Calculated properties

diamond cubic Si (space group Fd-3m, No. 227), Mn–B complex (Mn_i–B_Si), charge 0, spin 2, about Cs symmetry, nucleus: Si with 4 Si at 2.35 to 2.36 Å, 4.8 Å from the atom with the most spin, mean of 2 alike | HSE (remark: the isotropic part lacks core polarization) | A_iso(²⁹Si) -3.88 MHz | ²⁹Si dipolar hyperfine coupling T (A∥ = a_iso + 2T) -0.73 MHz